transition-state theory on optB88-vdW//r²SCAN+rVV10 predicts that MoCl5 adsorbed on a full inhibitor layer of aniline (bound by aniline → C6H6N* + ½ H2; 4.0 per nm²) on Ru(0001) with a (2×2) overlayer of 0.25 ML O in hcp hollow sites (1.76 nm² surface unit cell) (remark: not checked against measurements; each molecule is taken to wait as the bound ion; the adsorbed precursor is ionized, so this holds only at about one per cell; with estimated vibrations) has a Arrhenius activation energy of molecular desorption (400 °C) of 1.42 eV, a log10 of the rate constant of molecular desorption in s⁻¹ (250 °C) of 3.2, a log10 of the rate constant of molecular desorption in s⁻¹ (400 °C) of 6.2 and a log10 of the rate constant of molecular desorption in s⁻¹ (550 °C) of 8.1.

transition-state theory on ωB97M-V//r²SCAN+rVV10 predicts that bis(cyclopentadienyl)ruthenium adsorbed on (101) surface of α-cristobalite SiO$_2$ with 4.9 single Si-OH groups per nm² (1.63 nm² surface unit cell) (remark: not checked against measurements) has a Arrhenius activation energy of molecular desorption (250 °C) of 0.74 eV, a log10 of the rate constant of molecular desorption in s⁻¹ (150 °C) of 7.7, a log10 of the rate constant of molecular desorption in s⁻¹ (250 °C) of 9.4, a log10 of the rate constant of molecular desorption in s⁻¹ (350 °C) of 10.5 and a log10 of the rate constant of molecular desorption in s⁻¹ (450 °C) of 11.3.

transition-state theory on optB88-vdW//r²SCAN+rVV10 predicts that bis(ethylcyclopentadienyl)ruthenium adsorbed on a full inhibitor layer of (dimethylamino)trimethylsilane (bound by SiMe3(NMe2) → SiC3H9* + C2H6N*; 1.2 per nm²), less one molecule per cell, on (2×1)-O/W(110) with 1/2 ML of O at 3-fold sites (1.70 nm² surface unit cell) (remark: not checked against measurements; with estimated vibrations) has a Arrhenius activation energy of molecular desorption (250 °C) of 1.21 eV, a log10 of the rate constant of molecular desorption in s⁻¹ (150 °C) of 3.8, a log10 of the rate constant of molecular desorption in s⁻¹ (250 °C) of 6.5 and a log10 of the rate constant of molecular desorption in s⁻¹ (350 °C) of 8.4.

transition-state theory on optB88-vdW//r²SCAN+rVV10 predicts that MoCl5 adsorbed on a-HfO$_2$ with 6.7 F/nm² (1.19 nm² surface unit cell) (remark: not checked against measurements; one patch of a glass that a learned potential made; the slab has a lower form) has a Arrhenius activation energy of molecular desorption (250 °C) of 1.50 eV, a log10 of the rate constant of molecular desorption in s⁻¹ (150 °C) of -0.1, a log10 of the rate constant of molecular desorption in s⁻¹ (250 °C) of 3.4, a log10 of the rate constant of molecular desorption in s⁻¹ (350 °C) of 5.7 and a log10 of the rate constant of molecular desorption in s⁻¹ (450 °C) of 7.3.

transition-state theory on rev-vdW-DF2//r²SCAN+rVV10 predicts that MoCl5 adsorbed on a full inhibitor layer of FC6H4NH2 (bound by FC6H4NH2 → C6H5NF* + ½ H2; 2.6 per nm²) on bare Mo(110) slab (1.54 nm² surface unit cell) (remark: not checked against measurements; the adsorbed precursor is ionized, so this holds only at about one per cell; with estimated vibrations) has a Arrhenius activation energy of molecular desorption (400 °C) of 1.37 eV, a log10 of the rate constant of molecular desorption in s⁻¹ (250 °C) of 3.7, a log10 of the rate constant of molecular desorption in s⁻¹ (400 °C) of 6.6 and a log10 of the rate constant of molecular desorption in s⁻¹ (550 °C) of 8.5.

transition-state theory on r²SCAN+rVV10 predicts that tricarbonyl(trimethylenemethane)ruthenium adsorbed on bare Cu(111) slab (0.88 nm² surface unit cell) (remark: a lower, reacted state exists) has a Arrhenius activation energy of molecular desorption (250 °C) of 0.67 eV, a log10 of the prefactor of molecular desorption in s⁻¹ (250 °C) of 18.4, a log10 of the rate constant of molecular desorption in s⁻¹ (150 °C) of 10.4, a log10 of the rate constant of molecular desorption in s⁻¹ (250 °C) of 11.9 and a log10 of the rate constant of molecular desorption in s⁻¹ (350 °C) of 12.9.

transition-state theory on optB88-vdW//r²SCAN+rVV10 gives Mo(CO)6 adsorbed on a full inhibitor layer of trimethoxy(propyl)silane (bound by Si(nPr)(OMe)3 → SiC5H13O2* + CH3O*; 1.7 per nm²), less one molecule per cell, on clean TiN(100) surface (1.78 nm² surface unit cell) (remark: not checked against measurements; the adsorbed precursor has a lower state, perhaps behind a barrier; with estimated vibrations) a Arrhenius activation energy of molecular desorption (250 °C) of 1.16 eV, a log10 of the rate constant of molecular desorption in s⁻¹ (150 °C) of 5.1, a log10 of the rate constant of molecular desorption in s⁻¹ (250 °C) of 7.8 and a log10 of the rate constant of molecular desorption in s⁻¹ (350 °C) of 9.5.

transition-state theory on rev-vdW-DF2//r²SCAN+rVV10 predicts that MoCl5 adsorbed on a full inhibitor layer of (dimethylamino)trimethylsilane (bound by SiMe3(NMe2) + H* → SiC3H9* + C2H7N; 3.3 per nm²), less one molecule per cell, on Si$_{0.5}$Ge$_{0.5}$(100):OH,H with OH on Si and H on Ge in each dimer, alternating sides along the row (1.22 nm² surface unit cell) (remark: not checked against measurements; an electron may have moved between the precursor and the surface; one random arrangement of the alloy; with estimated vibrations) has a Arrhenius activation energy of molecular desorption (400 °C) of 0.86 eV, a log10 of the rate constant of molecular desorption in s⁻¹ (250 °C) of 8.1, a log10 of the rate constant of molecular desorption in s⁻¹ (400 °C) of 10.0 and a log10 of the rate constant of molecular desorption in s⁻¹ (550 °C) of 11.1.